Simulation summary

1. 2H-AlN, nearest-neighbor Y_Al–V_Al pair, -2 charge state, S = 1/2, symmetry close to Cs: DD-PBE0 on HSE06 geometries net spin on all the Al atoms 0.00 electrons, net spin on all the N atoms 1.00 electrons, net spin on all the Y atoms 0.00 electrons
2. theta-Al₂O₃, nearest-neighbor N_O–Hᵢ pair, q = -1, S = 1/2, 3-fold coordinated O site with a mean Al–O distance of 1.83 Å, approximate Cs symmetry: PBEsol on HSE06 geometries (remark: this charge is never the stable one) net spin on all the Al atoms 0.36 electrons, net spin on all the H atoms 0.21 electrons, net spin on all the N atoms 0.10 electrons, net spin on all the O atoms 0.33 electrons